DFT results

* interstitial W atom inside a free-standing 2H-WSe2 monolayer at −2% biaxial strain: r²SCAN+rVV10 (remark: the same atoms are lower as another defect; such values missed their lab check) transition level ε(0/-) measured from the VBM 1.88 eV, transition level ε(0/-) measured down from the CBM -0.12 eV, absolute (0/-1) transition level (vacuum level = 0) -3.38 eV, transition level ε(-/2-) measured from the VBM 2.35 eV, transition level ε(-/2-) measured down from the CBM -0.59 eV, absolute (-1/-2) transition level (vacuum level = 0) -2.91 eV
* isolated Sb adatom on an unsupported 1T-HfSe2 monolayer: dielectric-dependent range-separated hybrid r²SCAN (remark: such values missed their lab check) transition level ε(2+/+) measured from the VBM 0.60 eV, transition level ε(2+/+) measured down from the CBM 1.46 eV, absolute (+2/+1) transition level (vacuum level = 0) -5.90 eV, transition level ε(+/0) measured from the VBM 1.15 eV, transition level ε(+/0) measured down from the CBM 0.91 eV, absolute (+1/0) transition level (vacuum level = 0) -5.34 eV
* baddeleyite-type hafnium(IV) oxide, arsenic-on-oxygen substitution, 4e Wyckoff site with mixed coordination by hafnium (3) and oxygen (1), ⟨d⟩ = 2.19 Å over all neighbours: DD-RSH-CAM (remark: an unsure finite-size correction; this method missed its lab check) transition level ε(5+/3+) measured from the VBM 2.67 eV, transition level ε(5+/3+) measured down from the CBM 4.11 eV
* N-for-O substitution in amorphous Ga-Zn oxide with 1 Ga to every 5 Zn, O site, originally CN = 3 with r(O–Zn) = 1.88, 1.90 Å and r(O–Ga) = 1.98 Å: DFT-HSE06 (remark: a learned potential made the glass; not checked against measurements, and a related check on crystals missed; one site in one model; includes a lasting rearrangement of the glass) transition level ε(+/-) measured from the VBM 1.96 eV
* Si (elemental silicon), gold at a substitutional site, most stable geometry for each charge state: DFT-HSE06 (remark: the spin is unsure) transition level ε(+/0) measured from the VBM 0.32 eV, pressure coefficient of the (+1/0) transition level relative to the valence band maximum 0 meV/GPa, pressure dependence of the (+1/0) level depth below EC, d(EC − ET)/dP -18 meV/GPa; vs lab value: Si (Fd-3m): defect level above the valence band = 0.35 eV (for Au, deep donor)
* β-gallium sesquioxide, arsenic-on-oxygen substitution, O site with 3 Ga ligands, mean bond length 1.91 Å, net spin moment 1 μB when the charge is +2 and 0 μB when it is +1, metastable geometry at charge +1: DFT-HSE06 (remark: one charge is never the lowest (negative U)) transition level ε(2+/+) measured from the VBM 2.20 eV, transition level ε(2+/+) measured down from the CBM 2.01 eV
* alpha-quartz SiO2 [P3221], Bi on Si's site: DFT-HSE06 (remark: spin-orbit coupling matters here, and is left out; the host's gap may be too narrow; this method missed its lab check) transition level ε(+/0) measured from the VBM 2.23 eV, transition level ε(+/0) measured down from the CBM 5.59 eV, transition level ε(0/-) measured from the VBM 3.21 eV, transition level ε(0/-) measured down from the CBM 4.62 eV
* Au on Pt's site beside a vacancy of Se in free-standing monolayer 1T-PtSe2: dielectric-dependent range-separated hybrid r²SCAN (remark: such values missed their lab check) transition level ε(+/0) measured from the VBM 0.76 eV, transition level ε(+/0) measured down from the CBM 1.71 eV, absolute (+1/0) transition level (vacuum level = 0) -5.68 eV, transition level ε(0/-) measured from the VBM 1.53 eV, transition level ε(0/-) measured down from the CBM 0.95 eV, absolute (0/-1) transition level (vacuum level = 0) -4.91 eV
* Ga interstitial in amorphous SiBCN with an H content of 8%, ensemble mean over amorphous models, lowest-energy site in each: PBEsol on r²SCAN geometries (remark: not checked against measurements; the glass is a bond-switching model; the guest binds to a flaw of the glass in some cells) transition level ε(+/0) measured from the VBM 1.25 eV
* an adatom of Au on free-standing monolayer MoS2 (2H) under 2% biaxial compression: r²SCAN+rVV10 (remark: such values missed their lab check) transition level ε(+/0) measured from the VBM 0.35 eV, transition level ε(+/0) measured down from the CBM 1.68 eV, absolute (+1/0) transition level (vacuum level = 0) -5.75 eV, transition level ε(0/-) measured from the VBM 1.84 eV, transition level ε(0/-) measured down from the CBM 0.19 eV, absolute (0/-1) transition level (vacuum level = 0) -4.27 eV
* isolated Ti adatom on an unsupported 1T-HfS2 monolayer: dielectric-dependent range-separated hybrid r²SCAN (remark: depends on the cell's size; such values missed their lab check) transition level ε(0/-) measured from the VBM 2.51 eV, transition level ε(0/-) measured down from the CBM 0.55 eV, absolute (0/-1) transition level (vacuum level = 0) -4.99 eV
* ordered Ge0.25Si0.75 [P-4m2], indium-on-silicon substitution, ordered alloy, Wyckoff position 2g with 2 Si and 2 Ge neighbors at an average distance of 2.38 Å: DFT-HSE06 (remark: may be too deep; this method missed its lab check) transition level ε(0/-) measured from the VBM 0.16 eV, transition level ε(0/-) measured down from the CBM 0.76 eV
* ordered Hf0.5Zr0.5O2 [Cmmm], tantalum-on-hafnium substitution: r²SCAN with HSE06 band edges (remark: spin-orbit coupling matters here, and is left out; less sure for a partly filled d or f shell; the host's gap may be too narrow; this method missed its lab check) transition level ε(+/0) measured from the VBM 4.44 eV, transition level ε(+/0) measured down from the CBM 0.86 eV
* 3C-carborundum, magnesium-on-silicon substitution, most stable geometry for each charge state: DD-r²SCAN (remark: not checked against measurements) transition level ε(0/-) measured from the VBM 0.97 eV, pressure coefficient of the (0/-1) transition level relative to the valence band maximum 2 meV/GPa, pressure dependence of the (0/-1) level depth below EC, d(EC − ET)/dP -4 meV/GPa
* zircon-type ZrSiO4, lanthanum-on-silicon substitution: DD-RSH-CAM (remark: less sure for a partly filled d or f shell; this method missed its lab check) transition level ε(3+/2+) measured from the VBM 1.34 eV, transition level ε(3+/2+) measured down from the CBM 6.64 eV, transition level ε(2+/+) measured from the VBM 1.88 eV, transition level ε(2+/+) measured down from the CBM 6.09 eV
* tungstenite (tungsten(IV) sulfide) [P6_3/mmc], sodium-on-tungsten substitution: G₀W₀@r²SCAN + r²SCAN+rVV10 relaxation energies (remark: a charge may not be stable; an unsure finite-size correction; a doubtful quasiparticle; not converged with the cell's size; not checked against measurements) transition level ε(2-/3-) measured from the VBM 1.70 eV
* As2Se3 (diarsenic triselenide) [C2/m], zinc at an interstitial site: r²SCAN+rVV10 with HSE06 band edges (remark: a lower state may be missing; this method missed its lab check) transition level ε(2+/0) measured from the VBM 0.43 eV, transition level ε(2+/0) measured down from the CBM 0.64 eV
* ordered Ga0.125Al0.875N [Cm], bismuth-on-gallium substitution, ordered phase of the alloy: DFT-HSE06 (remark: spin-orbit coupling matters here, and is left out; the host's gap may be too narrow) transition level ε(2+/+) measured from the VBM 1.94 eV, transition level ε(2+/+) measured down from the CBM 3.29 eV, transition level ε(+/0) measured from the VBM 2.62 eV, transition level ε(+/0) measured down from the CBM 2.60 eV
* monoclinic zirconium(IV) oxide, osmium-on-zirconium substitution, most stable geometry for each charge state: DFT-r2SCAN (remark: not checked against measurements) transition level ε(+/0) measured from the VBM 2.20 eV, pressure coefficient of the (+1/0) transition level relative to the valence band maximum 5 meV/GPa, pressure dependence of the (+1/0) level depth below EC, d(EC − ET)/dP -5 meV/GPa
* one Ru interstitial in porous carbon-doped oxide (SiCOH) with a methyl-to-Si ratio of 2/3, ensemble mean over amorphous models, lowest-energy site in each: PBEsol on r²SCAN geometries (remark: not checked against measurements; the glass is a bond-switching model; this method may prefer other sites) transition level ε(2+/0) measured from the VBM 1.15 eV
* h-BN [P63/mmc], interstitial Ru: G₀W₀@r²SCAN + r²SCAN+rVV10 relaxation energies (remark: a lower state may be missing; less sure for a partly filled d or f shell; an unsure finite-size correction; the host's gap may be too narrow; not converged with the cell's size; not checked against measurements) transition level ε(2+/+) measured from the VBM 1.78 eV
* ZnInGaO4 [R3m], La on Zn's site: HSE06 + a hydrogenic model with r²SCAN's band mass (remark: less sure for a partly filled d or f shell; the host's gap may be too narrow; this method missed its lab check) transition level ε(+/0) measured from the VBM 3.01 eV, transition level ε(+/0) measured down from the CBM 0.03 eV
* vacant Se site in freestanding monolayer GaSe: r²SCAN+rVV10 (remark: such values missed their lab check) transition level ε(0/-) measured from the VBM 1.94 eV, transition level ε(0/-) measured down from the CBM 0.65 eV, absolute (0/-1) transition level (vacuum level = 0) -4.14 eV, transition level ε(-/2-) measured from the VBM 2.67 eV, transition level ε(-/2-) measured down from the CBM -0.08 eV, absolute (-1/-2) transition level (vacuum level = 0) -3.41 eV
* zinc-blende Ge0.5Si0.5, barium-on-germanium substitution: G₀W₀@r²SCAN + r²SCAN relaxation energies (remark: not converged with the cell's size; not checked against measurements) transition level ε(0/-) measured from the VBM 0.65 eV